First-principles data

CeCo2Ge2 (space group I4/mmm), (100) surface, 8.0 Å film
functional: SevenNet-0 (machine-learned potential)
γ_surf: 1.1 J/m^2